Relaxed structures from a DFT study of interstitial Li at the Si core of the Lomer edge dislocation in SiC (F-43m)

They can include metastable forms and reference structures, such as a clean host or a free molecule. Learned potentials proposed many of the starting structures, and made any amorphous part.

The defect in the dipole's cell (C280LiSi280, charge +1), relaxed in r2SCAN:
561
Lattice="15.3561 -15.482 -1.5404 15.3562 15.482 1.5401 0 0 12.3218" pbc="T T T"
Si 15.307 -13.821 0
C 13.912 -12.653 0
C 16.962 -12.725 0
Si 15.743 -9.397 0
Si 18.82 -9.44 -0.002
Si 12.735 -9.32 0
Si 9.728 -9.207 0
C 14.275 -8.264 0
C 17.31 -8.303 0
C 20.425 -8.347 -0.003
C 8.187 -8.194 0
C 11.269 -8.207 0
Si 6.648 -5.162 0
Si 9.725 -5.163 0
Si 12.735 -5.075 -0.001
Si 15.734 -4.992 -0.001
Si 18.821 -4.948 0
Si 21.966 -4.876 -0.001
Si 25.121 -4.874 -0.002
C 8.187 -4.176 -0.001
C 5.178 -4.057 0.001
C 11.198 -4.061 -0.001
C 14.166 -3.91 -0.001
C 17.217 -3.862 0
C 20.34 -3.791 0
C 26.747 -3.79 0
C 23.544 -3.692 0
Si 7.035 -1.039 0
Si 9.335 -1.042 -0.001
Si 4.169 -0.68 -0.001
Si 12.203 -0.684 -0.001
Si 1.119 -0.584 0
Si 15.258 -0.589 -0.001
Si 18.36 -0.518 0
Si 28.729 -0.515 0
Si 21.553 -0.365 0
Si 25.536 -0.363 0
C 15.062 -14.907 1.54
Si 14.068 -11.565 1.54
Si 17.111 -11.632 1.54
C 18.747 -10.557 1.539
C 15.658 -10.489 1.54
C 12.674 -10.374 1.54
Si 8.187 -7.183 1.54
Si 11.271 -7.187 1.54
Si 14.286 -7.197 1.54
Si 17.323 -7.193 1.54
Si 20.431 -7.199 1.539
Si 23.539 -7.195 1.535
C 6.641 -6.175 1.54
C 9.734 -6.176 1.54
C 12.777 -6.119 1.54
C 15.787 -6.083 1.54
C 18.866 -6.075 1.54
C 21.986 -6.033 1.539
Si 8.185 -3.177 1.539
Si 5.25 -3.015 1.541
Si 11.127 -3.024 1.538
Si 14.048 -2.83 1.538
Si 17.102 -2.762 1.54
Si 20.26 -2.667 1.54
Si 26.83 -2.664 1.54
Si 23.545 -2.535 1.54
C 9.606 -2.054 1.536
C 6.772 -2.045 1.542
C 3.928 -1.758 1.541
C 12.453 -1.768 1.535
C 15.469 -1.675 1.54
C 18.563 -1.614 1.54
C 28.526 -1.612 1.54
C 21.774 -1.481 1.54
C 25.315 -1.48 1.54
Si 6.213 1.43 1.534
Si 10.15 1.428 1.537
Si 3.036 1.595 1.539
Si 13.345 1.587 1.534
Si 16.427 1.658 1.539
Si 19.443 1.757 1.54
Si 27.646 1.758 1.54
Si 22.256 2.085 1.54
Si 24.832 2.086 1.54
C 8.161 2.403 1.527
C 11.608 2.646 1.527
C 4.769 2.656 1.539
C 14.769 2.755 1.54
C 17.819 2.829 1.54
C 20.702 3.048 1.54
C 26.385 3.048 1.54
C 23.543 3.322 1.54
Si 6.607 5.959 1.529
Si 9.75 5.955 1.531
Si 12.91 6.049 1.532
Si 15.988 6.087 1.539
Si 18.996 6.163 1.54
Si 22.003 6.275 1.54
C 8.184 7.112 1.541
C 11.299 7.13 1.541
C 14.42 7.18 1.539
C 17.456 7.219 1.54
C 20.461 7.276 1.54
Si 18.996 10.411 1.541
Si 12.911 10.537 1.539
Si 15.999 10.494 1.54
C 14.515 11.622 1.54
C 17.566 11.576 1.541
Si 8.083 3.581 3.022
Si 11.527 3.764 3.029
Si 15.306 -13.822 3.081
C 13.911 -12.652 3.081
C 16.959 -12.725 3.081
Si 15.742 -9.397 3.081
Si 18.818 -9.441 3.081
Si 12.735 -9.32 3.081
Si 9.728 -9.207 3.081
C 20.427 -8.351 3.081
C 14.274 -8.264 3.081
C 17.31 -8.303 3.081
C 8.187 -8.194 3.081
C 11.269 -8.206 3.081
Si 6.649 -5.162 3.081
Si 9.725 -5.163 3.08
Si 12.736 -5.076 3.08
Si 15.734 -4.992 3.08
Si 18.822 -4.949 3.08
Si 21.966 -4.875 3.081
Si 25.121 -4.874 3.081
C 8.188 -4.176 3.08
C 5.179 -4.056 3.081
C 11.198 -4.061 3.08
C 14.168 -3.91 3.08
C 17.217 -3.863 3.08
C 20.341 -3.791 3.081
C 26.747 -3.79 3.081
C 23.544 -3.692 3.081
Si 9.34 -1.057 3.076
Si 7.037 -1.035 3.081
Si 4.169 -0.679 3.081
Si 12.224 -0.703 3.074
Si 1.119 -0.585 3.081
Si 15.265 -0.592 3.08
Si 18.363 -0.519 3.08
Si 28.729 -0.516 3.08
Si 21.554 -0.365 3.081
Si 25.536 -0.364 3.081
C 10.508 0.345 3.064
C 5.894 0.381 3.081
C 2.793 0.514 3.081
C 13.585 0.508 3.079
C 16.671 0.573 3.08
C 19.765 0.671 3.081
C 27.324 0.672 3.081
C 22.726 1.068 3.081
C 24.362 1.069 3.081
Si 4.878 3.762 3.077
Si 14.627 3.848 3.077
Si 17.665 3.917 3.08
Si 20.612 4.1 3.081
Si 26.476 4.1 3.081
Si 23.544 4.288 3.081
C 6.564 4.798 3.069
C 9.774 4.793 3.075
C 12.989 4.928 3.076
C 16.074 4.994 3.081
C 19.056 5.109 3.081
C 22.014 5.27 3.081
C 25.073 5.27 3.081
Si 11.299 8.291 3.075
Si 14.408 8.293 3.08
Si 17.446 8.288 3.08
Si 20.459 8.296 3.081
C 9.742 9.449 3.08
C 12.865 9.41 3.08
C 15.944 9.4 3.081
C 18.954 9.365 3.081
Si 14.633 12.724 3.08
Si 17.688 12.66 3.081
C 16.264 13.811 3.081
C 15.062 -14.907 4.621
Si 14.068 -11.565 4.621
Si 17.111 -11.632 4.621
C 18.747 -10.557 4.622
C 15.658 -10.488 4.621
C 12.674 -10.373 4.621
Si 8.187 -7.183 4.621
Si 11.271 -7.187 4.621
Si 14.286 -7.197 4.621
Si 17.323 -7.193 4.621
Si 20.431 -7.199 4.623
Si 23.539 -7.195 4.626
C 6.641 -6.175 4.621
C 9.734 -6.175 4.621
C 12.778 -6.119 4.621
C 15.788 -6.083 4.621
C 18.866 -6.075 4.621
C 21.986 -6.033 4.622
Si 8.186 -3.177 4.621
Si 5.251 -3.015 4.621
Si 11.129 -3.025 4.621
Si 14.05 -2.832 4.621
Si 17.103 -2.763 4.621
Si 20.26 -2.667 4.621
Si 26.83 -2.665 4.621
Si 23.545 -2.535 4.621
C 9.608 -2.053 4.621
C 6.774 -2.044 4.621
C 3.928 -1.758 4.621
C 12.455 -1.769 4.621
C 15.471 -1.676 4.621
C 18.564 -1.614 4.621
C 28.526 -1.612 4.621
C 21.774 -1.481 4.621
C 25.315 -1.48 4.621
Si 10.244 1.315 4.621
Si 6.203 1.442 4.621
Si 3.032 1.596 4.621
Si 13.363 1.58 4.621
Si 16.432 1.655 4.621
Si 19.445 1.756 4.621
Si 27.645 1.758 4.621
Si 22.256 2.085 4.621
Si 24.832 2.086 4.621
C 8.103 2.454 4.621
C 4.76 2.661 4.621
C 11.599 2.661 4.621
C 14.771 2.758 4.621
C 17.82 2.829 4.621
C 20.703 3.048 4.621
C 26.385 3.049 4.621
C 23.544 3.322 4.621
Li 9.78 3.598 4.621
Si 6.607 5.954 4.621
Si 9.75 6.017 4.621
Si 12.91 6.046 4.621
Si 15.989 6.086 4.621
Si 18.996 6.163 4.621
Si 22.003 6.275 4.621
C 8.177 7.124 4.621
C 11.305 7.142 4.621
C 14.419 7.178 4.621
C 17.456 7.219 4.621
C 20.461 7.276 4.621
Si 18.997 10.411 4.621
Si 12.911 10.538 4.621
Si 15.999 10.494 4.621
C 14.515 11.622 4.621
C 17.566 11.576 4.621
Si 15.307 -13.821 6.161
C 13.912 -12.652 6.161
C 16.962 -12.725 6.161
Si 15.743 -9.397 6.162
Si 18.82 -9.44 6.163
Si 12.735 -9.32 6.161
Si 9.728 -9.207 6.161
C 14.275 -8.264 6.161
C 17.31 -8.303 6.162
C 20.425 -8.347 6.164
C 8.187 -8.194 6.161
C 11.269 -8.207 6.161
Si 6.649 -5.162 6.161
Si 9.725 -5.163 6.162
Si 12.736 -5.076 6.162
Si 15.734 -4.992 6.162
Si 18.822 -4.948 6.162
Si 21.966 -4.875 6.163
Si 25.121 -4.874 6.163
C 8.188 -4.175 6.162
C 5.179 -4.056 6.161
C 11.198 -4.061 6.162
C 14.168 -3.91 6.162
C 17.217 -3.862 6.161
C 20.341 -3.791 6.162
C 26.747 -3.79 6.161
C 23.544 -3.692 6.162
Si 9.34 -1.057 6.166
Si 7.037 -1.035 6.161
Si 4.169 -0.679 6.161
Si 12.224 -0.703 6.168
Si 1.119 -0.584 6.162
Si 15.265 -0.592 6.162
Si 18.363 -0.519 6.161
Si 28.729 -0.516 6.161
Si 21.554 -0.365 6.161
Si 25.536 -0.364 6.161
C 10.508 0.345 6.178
C 5.894 0.381 6.16
C 2.793 0.514 6.161
C 13.585 0.508 6.163
C 16.671 0.573 6.162
C 19.765 0.671 6.161
C 27.324 0.672 6.161
C 22.726 1.068 6.161
C 24.362 1.069 6.161
Si 8.083 3.581 6.22
Si 4.878 3.762 6.165
Si 11.527 3.764 6.213
Si 14.627 3.848 6.164
Si 17.665 3.917 6.162
Si 20.612 4.1 6.161
Si 26.476 4.1 6.161
Si 23.544 4.288 6.161
C 6.564 4.798 6.173
C 9.774 4.793 6.167
C 12.989 4.928 6.165
C 16.074 4.994 6.161
C 19.057 5.109 6.161
C 22.014 5.27 6.161
C 25.073 5.27 6.161
Si 11.299 8.291 6.167
Si 14.408 8.293 6.162
Si 17.446 8.288 6.161
Si 20.459 8.296 6.161
C 9.742 9.449 6.162
C 12.865 9.41 6.162
C 15.944 9.4 6.161
C 18.954 9.365 6.161
Si 14.633 12.724 6.161
Si 17.688 12.66 6.161
C 16.264 13.811 6.161
C 15.063 -14.907 7.701
Si 14.07 -11.565 7.701
Si 17.117 -11.632 7.702
C 18.756 -10.559 7.702
C 15.661 -10.489 7.701
C 12.676 -10.374 7.701
Si 8.187 -7.183 7.702
Si 11.271 -7.187 7.702
Si 14.286 -7.197 7.702
Si 17.323 -7.192 7.702
Si 20.431 -7.199 7.704
Si 23.542 -7.202 7.704
C 6.64 -6.175 7.701
C 9.734 -6.176 7.702
C 12.778 -6.119 7.702
C 15.788 -6.083 7.702
C 18.866 -6.074 7.702
C 21.988 -6.034 7.702
Si 8.185 -3.177 7.703
Si 5.25 -3.015 7.701
Si 11.127 -3.024 7.704
Si 14.048 -2.83 7.704
Si 17.102 -2.762 7.702
Si 20.26 -2.666 7.702
Si 26.83 -2.664 7.702
Si 23.545 -2.535 7.702
C 9.606 -2.054 7.706
C 6.772 -2.045 7.7
C 3.928 -1.758 7.701
C 12.453 -1.768 7.706
C 15.469 -1.675 7.702
C 18.563 -1.614 7.702
C 28.526 -1.612 7.701
C 21.774 -1.481 7.702
C 25.315 -1.48 7.701
Si 6.213 1.43 7.707
Si 10.15 1.428 7.705
Si 3.036 1.595 7.703
Si 13.345 1.587 7.707
Si 16.427 1.658 7.702
Si 19.443 1.757 7.702
Si 27.646 1.758 7.701
Si 22.256 2.085 7.701
Si 24.832 2.086 7.701
C 8.161 2.403 7.715
C 11.608 2.646 7.714
C 4.769 2.656 7.703
C 14.769 2.755 7.702
C 17.819 2.829 7.702
C 20.702 3.048 7.701
C 26.385 3.048 7.701
C 23.543 3.322 7.701
Si 6.607 5.959 7.713
Si 9.75 5.955 7.71
Si 12.91 6.049 7.71
Si 15.988 6.087 7.703
Si 18.996 6.163 7.702
Si 22.003 6.275 7.701
C 8.184 7.112 7.701
C 11.299 7.129 7.701
C 14.42 7.18 7.703
C 17.456 7.219 7.702
C 20.461 7.276 7.701
Si 18.997 10.411 7.701
Si 12.911 10.537 7.703
Si 15.999 10.494 7.702
C 14.516 11.622 7.702
C 17.566 11.576 7.701
Si 15.309 -13.821 9.242
C 13.913 -12.652 9.242
C 16.964 -12.725 9.242
Si 15.745 -9.397 9.242
Si 18.823 -9.441 9.241
Si 12.736 -9.32 9.242
Si 9.728 -9.208 9.242
C 20.43 -8.351 9.242
C 14.275 -8.265 9.242
C 17.312 -8.304 9.242
C 8.187 -8.194 9.242
C 11.269 -8.207 9.242
Si 6.648 -5.162 9.242
Si 9.725 -5.163 9.242
Si 12.735 -5.075 9.242
Si 15.733 -4.992 9.242
Si 18.821 -4.947 9.242
Si 21.967 -4.876 9.242
Si 25.121 -4.876 9.242
C 8.187 -4.176 9.242
C 5.178 -4.057 9.241
C 11.198 -4.061 9.243
C 14.166 -3.91 9.243
C 17.216 -3.862 9.242
C 20.341 -3.791 9.242
C 26.747 -3.79 9.242
C 23.544 -3.692 9.242
Si 7.035 -1.039 9.242
Si 9.335 -1.042 9.243
Si 4.169 -0.68 9.243
Si 12.203 -0.684 9.243
Si 1.119 -0.584 9.242
Si 15.258 -0.589 9.243
Si 18.36 -0.518 9.242
Si 28.729 -0.515 9.242
Si 21.553 -0.365 9.242
Si 25.536 -0.363 9.242
C 5.89 0.374 9.243
C 10.478 0.376 9.242
C 2.793 0.513 9.242
C 13.581 0.509 9.244
C 16.668 0.573 9.242
C 19.763 0.672 9.242
C 27.324 0.672 9.242
C 22.726 1.069 9.242
C 24.362 1.069 9.242
Si 4.898 3.762 9.243
Si 14.613 3.85 9.243
Si 17.661 3.917 9.242
Si 20.61 4.1 9.242
Si 26.477 4.1 9.242
Si 23.543 4.287 9.242
C 6.591 4.786 9.243
C 9.777 4.781 9.24
C 12.972 4.921 9.242
C 16.068 4.993 9.242
C 19.055 5.108 9.242
C 22.013 5.27 9.242
C 25.073 5.27 9.241
Si 11.296 8.283 9.244
Si 14.408 8.293 9.243
Si 17.446 8.288 9.242
Si 20.459 8.296 9.242
C 9.742 9.447 9.242
C 12.864 9.407 9.242
C 15.944 9.401 9.242
C 18.954 9.365 9.241
Si 14.633 12.724 9.242
Si 17.688 12.66 9.242
C 16.264 13.811 9.242
Si 8.179 3.58 9.251
Si 11.471 3.763 9.251
C 15.063 -14.907 10.782
Si 14.07 -11.565 10.782
Si 17.117 -11.632 10.781
C 18.756 -10.559 10.781
C 15.661 -10.489 10.782
C 12.676 -10.374 10.782
Si 8.187 -7.183 10.782
Si 11.271 -7.188 10.782
Si 14.286 -7.198 10.782
Si 17.323 -7.193 10.781
Si 20.431 -7.199 10.779
Si 23.542 -7.202 10.78
C 6.64 -6.175 10.782
C 9.733 -6.176 10.782
C 12.778 -6.12 10.782
C 15.788 -6.084 10.782
C 18.866 -6.074 10.781
C 21.988 -6.034 10.781
Si 8.186 -3.175 10.782
Si 5.249 -3.016 10.782
Si 11.124 -3.02 10.782
Si 14.044 -2.826 10.782
Si 17.1 -2.761 10.782
Si 20.259 -2.666 10.781
Si 26.83 -2.664 10.781
Si 23.545 -2.535 10.781
C 6.771 -2.047 10.782
C 9.604 -2.048 10.782
C 3.926 -1.76 10.782
C 12.446 -1.761 10.782
C 15.467 -1.674 10.782
C 18.562 -1.613 10.782
C 28.526 -1.612 10.782
C 21.773 -1.481 10.782
C 25.315 -1.48 10.782
Si 6.223 1.433 10.782
Si 10.139 1.435 10.782
Si 3.039 1.596 10.782
Si 13.333 1.594 10.782
Si 16.423 1.659 10.782
Si 19.442 1.757 10.782
Si 27.646 1.758 10.782
Si 22.255 2.085 10.782
Si 24.832 2.086 10.782
C 8.187 2.409 10.782
C 4.774 2.656 10.782
C 11.596 2.653 10.782
C 14.764 2.756 10.782
C 17.817 2.829 10.782
C 20.701 3.048 10.782
C 26.385 3.048 10.782
C 23.543 3.322 10.782
Si 9.752 5.95 10.782
Si 6.617 5.95 10.782
Si 12.906 6.043 10.782
Si 15.986 6.086 10.782
Si 18.995 6.163 10.782
Si 22.002 6.275 10.782
C 8.186 7.111 10.782
C 11.299 7.129 10.782
C 14.418 7.178 10.782
C 17.455 7.218 10.782
C 20.461 7.275 10.782
Si 18.996 10.411 10.782
Si 12.91 10.536 10.782
Si 15.999 10.495 10.782
C 14.515 11.622 10.782
C 17.566 11.576 10.782
C 5.889 0.374 12.32
C 10.478 0.376 12.322
C 2.793 0.513 12.322
C 13.581 0.509 12.32
C 16.668 0.573 12.322
C 19.763 0.672 12.322
C 27.324 0.672 12.322
C 22.726 1.068 12.322
C 24.362 1.069 12.322
Si 8.179 3.58 12.313
Si 4.898 3.762 12.32
Si 11.471 3.763 12.313
Si 14.613 3.85 12.32
Si 17.661 3.917 12.322
Si 20.61 4.1 12.322
Si 26.477 4.1 12.322
Si 23.543 4.287 12.322
C 6.591 4.786 12.32
C 9.777 4.781 12.324
C 12.972 4.921 12.321
C 16.068 4.993 12.322
C 19.055 5.108 12.322
C 22.013 5.27 12.322
C 25.073 5.27 12.322
Si 11.296 8.283 12.32
Si 14.408 8.293 12.321
Si 17.445 8.288 12.322
Si 20.459 8.296 12.322
C 9.742 9.447 12.322
C 12.864 9.407 12.322
C 15.944 9.401 12.322
C 18.954 9.366 12.322
Si 14.633 12.724 12.322
Si 17.687 12.659 12.322
C 16.264 13.811 12.322
